DFT results

Sn3PbO8 [P3_221]
functional: MPB, on r2SCAN with the gap of HSE06
minimum wavelength for anomalous GVD in a waveguide: 992 nm

Co2Ta4C [Fd-3m]
functional: DFT-r2SCAN
cell volume per atom: 14.0 A^3/atom

La3In5O12 [Ia-3d]
functional: DD-r2SCANH with spin-orbit coupling
computed electronic band gap: 4.64 eV

Sr2NiSe3O9 [P-1]
functional: r2SCAN+U
formation energy: -1.80 eV atom⁻¹

Sn2In3Ba [C2/m]
functional: r2SCAN+rVV10
net magnetization: 0.00 μB/atom

ZrHf2SiO8 [I-42m]
functional: DFT-HSE06
computed Eg^dir: 5.94 eV

Cd2Sn2Sb3As [C2]
functional: r2SCAN+rVV10
mean free path above which phonons carry half of the heat at 300 K (Boltzmann transport, r²SCAN): 153.7 nm
Γ_4ph/Γ_total of heat-carrying phonons at 300 K (r2SCAN, BTE): 18.3 %

BaSeO4 [Pnma]
functional: an independent-particle absorption spectrum (r2SCAN, shifted to HSE06's gap)
computed optical absorption edge minus bandgap: 0.58 eV
birefringence at 589 nm: 0.033
refractive index at 589 nm: 1.75

ScY2N3 [P-3m1]
functional: DFT-r2SCAN
density ρ: 5.40 g/cm^3
energy relative to competing phases: 52 meV atom⁻¹
cohesive energy: 6.42 eV atom⁻¹

Cu2SrO2 [I4_1/amd], compare: mixture
functional: DFT-PBEsol
PBEsol equilibrium volume: 14.29 A^3/atom
energy of formation ΔEf (GGA-PBEsol): -1.399 eV atom⁻¹

(1 1 0)-oriented Zr3MgLa2Ba2O12 surface [P1]
functional: DFT-r2SCAN
surface energy: 1.16 J/m²

Cu2HgSiTe3Se [Cm]
functional: DFT-HSE06
computed electronic band gap: 0.71 eV

HgSH [P2_1/c]
functional: r2SCAN+rVV10
formation energy: -0.13 eV atom⁻¹

CuGd3O6 [P-1], temperature: 300
functional: r2SCAN+U
four-phonon scattering fraction for heat-carrying modes at 300 K from the Boltzmann transport equation with r2SCAN+U: 12.5 %
thermal-conductivity-weighted median phonon mean free path Λ50 at 300 K (Boltzmann transport, r2SCAN with Hubbard U): 18.8 nm

(1 0 1)-oriented MnAg2GeS4 surface [I-4]
functional: DFT-r2SCAN
surface energy: 0.45 J/m²

Fe2MgCu3O8 [C2/m]
functional: r2SCAN+U
density ρ: 3.68 g/cm^3
energy relative to competing phases: 175 meV atom⁻¹
N(EF): 0.09 per eV per atom

CsZnAuSe2 [Cmme]
functional: AMSET without the carriers' screening of phonons (r2SCAN's bands fitted to HSE06's, with spin-orbit coupling)
relative contribution of polar optical phonons to electron scattering in the pure crystal at 900 K: 96 %
AMSET peak σS² along the most favourable axis divided by σS² along the least favourable axis at equal n-type doping and 900 K: 2.8
AMSET power factor at 900 K and optimal electron doping along the most favourable axis: 14.2 μW/(cm K²)
electrical conductivity at an electron concentration of 10¹⁹ cm⁻³ and 900 K (AMSET): 12 S/cm
electron mobility at n = 10¹⁹ cm⁻³ and 900 K (AMSET): 7 cm²/(V s)

(0 1 0)-oriented AsPO5 surface [P2_12_12_1]
functional: r2SCAN+rVV10
surface energy: 0.93 J/m²

BeZnSi2P4 [I-4]
functional: DFT-HSE06
computed electronic band gap: 1.97 eV

BaGaAlO4 [C2], (110) surface
functional: DFT-r2SCAN
surface energy: 1.21 J/m²

CuLaSbO [P4/nmm]
functional: DFT-r2SCAN
cell volume per atom: 20.6 A^3/atom

Ba2PCl [R-3m]
functional: DFT-r2SCAN
computed electronic band gap: 1.45 eV

Al2SrSi2 [P-3m1]
functional: DFT-r2SCAN
spin polarization of the current (negative for minority spin): 0.00 %
min. plasma freq. over all directions: 0.71 eV
ωp (maximum over directions): 1.37 eV
ρλ: 144.0 10⁻¹⁶ Ω m²
minimum ρλ over the transport axes: 113.2 10⁻¹⁶ Ω m²
ρ × λ (worst-case axis): 316.5 10⁻¹⁶ Ω m²

Th2Cs2S5 [Cmce]
functional: r2SCAN+rVV10
shear elastic modulus: 21 GPa
Young's modulus: 56 GPa